DFT results

Q: What does r2SCAN give for Ag4Zn (space group Immm)?
A: The unscreened plasma energy of free electrons is 9.03 eV, the least unscreened plasma energy over polarisations is 8.70 eV, the plasmonic quality −ε1/ε2 at 633 nm is 4.6, the sunlight absorbed by an opaque piece is 12 %, the daylight through a 10 nm film is 46 % and the width of hyperbolic range is 0.00 eV.

Q: What does r²SCAN shifted to the HSE06 gap give for BiAlO3 (space group R3m)?
A: The refractive index at 589 nm (across c) is 2.36 and the refractive index at 589 nm (along c) is 2.30.

Task: estimate the r2SCAN result for NiAgZn4 (space group C2/m, No. 12).
Answer: mean Bader basin volume (Ni) 12.9 Å³, mean Bader basin volume (Ag) 17.3 Å³ and mean Bader basin volume (Zn) 13.0 Å³

Task: estimate the r2SCAN result for SrLa5In3 (space group P-62m).
Answer: bulk modulus 39 GPa

Task: estimate the r2SCAN result for LiTlSrF6 (space group P312, No. 149).
Answer: mean Bader charge (Li) 0.92 e, mean Bader charge (Tl) 1.93 e, mean Bader charge (Sr) 1.75 e and mean Bader charge (F) -0.77 e

Q: What does HSE06 give for ordered In2Se2.5S0.5 (space group C2/m, No. 12)?
A: The computed band gap is 0.30 eV.

Q: What does HSE06 give for CuZn2GaS4 (space group I-42m, No. 121)?
A: The computed band gap is 2.63 eV.

Q: What does r2SCAN give for ordered LaMg0.5Zn1.5Ag2 (space group P-4m2, No. 115)?
A: The plasma frequency is 4.89 eV, the rms Fermi velocity is 5.36 ×10⁵ m/s, the resistivity times mean free path is 11.7 ×10⁻¹⁶ Ω m², the lowest plasma frequency is 4.63 eV, the highest plasma frequency is 5.02 eV and the resistivity times mean free path along best axis is 10.8 ×10⁻¹⁶ Ω m².

Q: What does r²SCAN+rVV10 give for CsYb3Se4 (space group P6_3/mmc, No. 194)?
A: The resistivity times mean free path along worst axis is 888 ×10⁻¹⁶ Ω m² and the spin polarisation of current is -100 %.

Q: What does r2SCAN give for Rb2MgBe2Se4 (space group C2/m, No. 12)?
A: The field gradient Vzz (Rb) is -4.32 ×10²¹ V/m², the field gradient's asymmetry (Rb) is 0.28, the quadrupole coupling size (Rb) is 13.9 MHz, the highest NQR line (Rb) is 7.05 MHz, the field gradient Vzz (Mg) is 2.36 ×10²¹ V/m² and the field gradient's asymmetry (Mg) is 0.00.

Q: What does r2SCAN give for Zr2V2FeCo (space group Amm2, No. 38)?
A: The magnetic moment is 0.00 μB/atom.

Task: estimate the r2SCAN result for Ni3Ir (space group P6_3/mmc, No. 194).
Answer: sizes of spin moments (with spin-orbit coupling, Ni) 0.89 μB, sizes of spin moments (with spin-orbit coupling, Ir) 0.88 μB and net spin moment (with spin-orbit coupling) 3.39 μB per formula unit